{"compound": "reaction Co(iPr-amd)2* → Co(iPr-amd)* + iPr-amd* on Co/Si-terminated CoSi(100) precovered with 20.5 Co per nm²", "system": "1.56 nm² cell, iPr-amd: N,N'-diisopropylacetamidinate", "method": "r²SCAN+rVV10//rev-vdW-DF2", "remark": "the same calculation in rev-vdW-DF2 missed its lab check on clean surfaces' barriers; the energy of spin polarization is rev-vdW-DF2's; only an estimate, as no saddle converged; the slab's lower magnetic state isn't used; may be off by tenths of an eV, from the treatment of spin; may be bound too weakly, as this method favours another spin", "activation energy from the adsorbed reactant [eV]": 0.86}
{"compound": "reaction HfCpCl3* → HfCpCl2* + Cl* on Hf/N-terminated HfN(100)", "method": "rev-vdW-DF2", "remark": "this method missed its lab check", "activation energy from the adsorbed reactant [eV]": 0.31, "TS energy vs. gas-phase reactant [eV]": -3.16}
{"compound": "reaction Ru(Me-amd)2(CO)2* → Ru(CH3NC(CH3)NCH2)(Me-amd)(CO)2* + H* on Ru(0001) precovered with 5.7 CO per nm²", "system": "1.59 nm² cell, Me-amd: N,N'-dimethylacetamidinate", "method": "r²SCAN+rVV10//rev-vdW-DF2", "remark": "the same calculation in rev-vdW-DF2 missed its lab check on clean surfaces' barriers", "activation energy from the adsorbed reactant [eV]": 0.64, "TS energy vs. gas-phase reactant [eV]": -4.62}
{"compound": "surface decomposition of Al(CH3)F2* to Al(CH3)F* + F* on the Al termination of NiAl(100)", "method": "rev-vdW-DF2", "remark": "this method missed its lab check", "activation energy from the adsorbed reactant [eV]": 0.42, "TS energy vs. gas-phase reactant [eV]": -2.09}